Computed values

aluminum-doped tetragonal Hf0.5Zr0.5O2 (space group P42/nmc) with Al on 12.5% of its cation sites and compensating vacancies on 3.12% of its O sites, +2% biaxial strain relative to the polar phase's (111) plane, lowest-energy orientation for this phase, one Hf14Zr14Al4O62 SQS cell; HSE06 on r2SCAN+rVV10 geometries (remark: the same calculation in r2SCAN+rVV10 missed its lab check; the tetragonal cell is distorted, and is tetragonal only on average); energy relative to the monoclinic film -37.0 meV per formula unit
lanthanum-doped tetragonal Hf0.5Zr0.5O2 (space group P42/nmc) with La on 12.5% of its cation sites and compensating vacancies on 3.12% of its O sites, -2% biaxial strain relative to the polar phase's (001) plane, lowest-energy orientation for this phase, one Hf14Zr14La4O62 SQS cell; r2SCAN+rVV10 (remark: this method missed its lab check; the tetragonal cell is distorted, and is tetragonal only on average); energy relative to the monoclinic film -48.0 meV per formula unit
lanthanum-doped ZrO2, antipolar orthorhombic phase (Pbca), 12.5% of cation sites doped, 3.12% of oxygen sites vacant as compensation, -2% biaxial strain relative to the polar phase's (001) plane, lowest-energy orientation for this phase, one Zr28La4O62 SQS cell; r2SCAN meta-GGA (remark: not checked against measurements); energy relative to the monoclinic film -29.8 meV per formula unit
Al/Ta co-doped tetragonal Hf0.5Zr0.5O2 (P42/nmc) with 6.25% Al and 6.25% Ta on the cation sites, +2% biaxial strain relative to the polar phase's (001) plane, lowest-energy orientation for this phase, one Hf14Zr14Al2Ta2O64 SQS cell; r2SCAN meta-GGA (remark: the same calculation in r2SCAN+rVV10 missed its lab check; the tetragonal cell is distorted, and is tetragonal only on average); energy relative to the monoclinic film 78.1 meV per formula unit